Computed values

Within LAK on r2SCAN geometries, carbon-doped AlAs (F-43m) with a dopant concentration of 6.8×10²⁰ atoms/cm³ (3.12% of the aluminum replaced) (periodic charge-neutral doping, pristine r2SCAN lattice constants, SOC not included) (remark: not checked against measurements) is found to have a magnetic moment per dopant atom of 0.93 Bohr magnetons, a C magnetic moment of 0.12 Bohr magnetons and a mag. moment on the atoms bonded to C of 0.19 Bohr magnetons.
Within LAK on r2SCAN geometries, indium-doped CdTe (F-43m) with a dopant concentration of 4.5×10²⁰ atoms/cm³ (3.12% of the cadmium replaced) (periodic impurity array (q = 0), undoped r2SCAN+rVV10 latt. params., w/o SOC) (remark: not checked against measurements; its carriers are neither clearly free nor bound) is found to have a magnetic moment per dopant atom of 0.89 Bohr magnetons, an In magnetic moment of 0.20 Bohr magnetons and a mag. moment on the atoms bonded to In of 0.35 Bohr magnetons.
Within TASK on r2SCAN geometries, lead-doped InP (F-43m) with a dopant concentration of 6.1×10²⁰ atoms/cm³ (3.12% of the indium replaced) (periodic impurity array (q = 0), undoped r2SCAN+rVV10 latt. params., w/o SOC) (remark: not checked against measurements) is found to have a magnetic moment per dopant atom of 0.97 Bohr magnetons, a Pb magnetic moment of 0.16 Bohr magnetons and a mag. moment on the atoms bonded to Pb of 0.47 Bohr magnetons.
InAlP2:C (P-4m2, [C] = 6.8×10²⁰ cm⁻³, 6.25% of In sites) (chemically ordered alloy, supercell of neutral dopants, lattice constants from undoped r2SCAN, m dopant site, SOC not included) was studied in LAK on r2SCAN geometries (remark: not checked against measurements; another form is close in energy, and other methods may prefer it), where its magnetic moment per dopant atom equals 1 Bohr magnetons, its C magnetic moment equals 0.37 Bohr magnetons and its mag. moment on the atoms bonded to C equals 0.03 Bohr magnetons.
P3̅m1 HfS2 with As at 3.1×10²⁰ cm⁻³ on 1.04% of S sites (bulk layered structure, periodically repeated neutral impurities, r2SCAN+rVV10 lattice of the pure host, spin-orbit coupling not included) was studied in TASK on r2SCAN+rVV10 geometries (remark: not checked against measurements), where its magnetic moment per dopant atom equals 1 Bohr magnetons, its As magnetic moment equals 0.33 Bohr magnetons and its mag. moment on the atoms bonded to As equals 0.04 Bohr magnetons.